DFT results

[PBEsol ΔSCF on r2SCAN+rVV10 geometries] OH-terminated m-HfO₂(1̄11) (terminal OH: 2.3 nm⁻², bridging OH: 2.3 nm⁻²), surface Hf atom (bonded to 6 O, and to F of the adsorbate; 1.6 Å below the adsorbate-free surface's top heavy atom; one of 2 alike) beside intact adsorbed ClF3, 0.76 nm⁻² coverage (remark: its lab check passed, but had no case like this; partly dissociated, with a bond stretched by over 18%; its calibration, in a metal, may not carry over; at best metastable, as a reacted form is lower; less sure for a transition metal in a compound): Hf 4f7/2 core-electron binding energy (CEBE) from the adsorbate-free substrate's vacuum level on a scale anchored to one measured line = 21.20 eV
[optB88-vdW//rev-vdW-DF2] dmbd adsorbed on Al-terminated RuAl(100), dmbd: 2,3-dimethylbutadiene (remark: the same calculation in rev-vdW-DF2 missed its lab check on binding energies): ΔG_ads (harmonic approximation, 200 °C, 10 Pa) = -0.74 eV, ΔG_ads (harmonic approximation, 300 °C, 10 Pa) = -0.45 eV, ΔG_ads (harmonic approximation, 400 °C, 10 Pa) = -0.17 eV
[HSE06 on r2SCAN geometries] amorphous indium-zinc oxide (2:1 In:Zn), O atom (bonded to 3 In and 1 Zn at 1.99 to 2.28 Å), quenched, defect-free, sample ID 2 (remark: such values missed their lab check; a learned potential made the glass): ¹⁷O quadrupolar coupling constant C_Q = -0.96 MHz
[r2SCAN+rVV10//rev-vdW-DF2] reaction MoCp(CO)2(NO)* + O* → Mo(cyclo[CCHCHCHCH])(CO)2(NO)* + OH* on Mo(111) (remark: this method puts whole depositions too far uphill): reaction energy for separately adsorbed reactants and products = 1.03 eV
[scalar-relativistic CCSD(T)] isolated neutral Te–Xe atom pair, lowest state found, referenced to the free atoms (remark: not checked against measurements): E_int at R = 1.4 Å = 75.74 eV, E_int at R = 1.5 Å = 53.46 eV, E_int at R = 1.6 Å = 37.60 eV, E_int at R = 1.8 Å = 18.26 eV, E_int at R = 2 Å = 8.660 eV, E_int at R = 2.2 Å = 4.073 eV
[LAK on r2SCAN geometries] amorphous In-Ga-Zn oxide (In:Ga:Zn = 3:1:1), O atom (bonded to 2 In and 2 Zn at 1.95 to 2.18 Å), defect-free, quenched sample 3 (remark: such values missed their lab check; a learned potential made the glass): ¹⁷O quadrupolar coupling constant C_Q = -1.99 MHz
[ωB97M-V//r2SCAN+rVV10] (011̄2)-oriented InF₃ surface, reaction InI* + F* + HI(g) → InI2* + HF(g) at a top In atom (originally bonded to 6 F), in-plane supercell area: 1.17 nm2 (remark: not checked against measurements; a state may be metastable): ΔE_uptake of the ligand = -0.01 eV
[HSE06-D3(BJ)//r2SCAN+rVV10] amorphous HfOF₂, reaction Hf* + 4 F* + 2 HCl(g) → Hf vacancy + HfF2Cl2(g) + 2 HF(g) at a top Hf atom (originally bonded to 6 F), in-plane supercell area: 1.39 nm2 (remark: r2SCAN+rVV10 missed its lab check on which materials etch; one site of one small amorphous model): net reaction energy per atom removed = 2.79 eV